First-principles data

6H-silicon carbide, temperature: 300, carriers: electrons, doping: 19 | DFT-r2SCAN | input longitudinal modulus for the AMSET calculation: 498 GPa